bare alpha-quartz SiO2 (0001) with a siloxane (Si–O–Si) bridged termination, Hf atom (in C9H24HfN3; bonded to 3 N, and to O of the surface) of the adsorbed product of the step Hf(NEtMe)4 → Hf(NEtMe)3* + NEtMe*, adsorbed at a surface density of 0.70 × 10¹⁴ per cm² by r2SCAN+rVV10 (remark: the product may have lower forms) -> smallest bonded Hf–N distance 2.02 angstrom, longest Hf-N bond distance 2.05 angstrom, adsorbate–surface Hf–O bond length 1.94 angstrom, z coordinate relative to the highest non-hydrogen atom of the slab without adsorbate 3.2 angstrom